DFT results

When the reaction SiCl2(g) + Cl* → SiCl3* (insertion in a surface bond) at a surface Ge atom next to Ge on Cl-terminated Si(001)-(2×1) (lateral cell area of 2.36 nm²) is calculated with r²SCAN+rVV10, the TS distance between the Si and Ge atoms that become bonded is 2.90 Å, the TS distance between the Si and Cl atoms that become bonded is 2.50 Å, the transition-state interatomic distance of the Ge–Cl bond broken in the reaction is 2.32 Å and the lower bound on the imaginary mode frequency at the first-order saddle point is 93 1/cm.